1. Rb₂BrF₇ (C2/c, no. 15): r²SCAN shifted to the HSE06 gap absorption threshold for vertical transitions at α = 1 μm⁻¹ 5.07 eV, computed absorption edge offset above E_g 0.01 eV, absorption threshold for vertical transitions at α = 10 μm⁻¹ 5.19 eV, α_dir(589 nm) 0.00 per μm, ideal solar cell efficiency for a 0.5 μm thick absorber with direct absorption only 0.0 %
2. CaO2 (C2/c): r²SCAN shifted to the HSE06 gap absorption threshold for vertical transitions at α = 1 μm⁻¹ 5.53 eV, computed absorption edge offset above E_g 0.23 eV, absorption threshold for vertical transitions at α = 10 μm⁻¹ 5.84 eV, α_dir(589 nm) 0.00 per μm, ideal solar cell efficiency for a 0.5 μm thick absorber with direct absorption only 0.0 %
3. barium strontium magnesium fluoride BaSrMgF₆ (P-31c, no. 163): r²SCAN shifted to the HSE06 gap absorption threshold for vertical transitions at α = 1 μm⁻¹ 8.81 eV, computed absorption edge offset above E_g 0.29 eV, absorption threshold for vertical transitions at α = 10 μm⁻¹ 9.40 eV, α_dir(589 nm) 0.00 per μm, ideal solar cell efficiency for a 0.5 μm thick absorber with direct absorption only 0.0 %
4. rubidium strontium silver hydride Rb₂SrAg₂H₆ (R-3m, no. 166): r²SCAN shifted to the HSE06 gap absorption threshold for vertical transitions at α = 1 μm⁻¹ 3.22 eV, computed absorption edge offset above E_g 0.39 eV, absorption threshold for vertical transitions at α = 10 μm⁻¹ 4.07 eV, α_dir(589 nm) 0.00 per μm, ideal solar cell efficiency for a 0.5 μm thick absorber with direct absorption only 2.3 %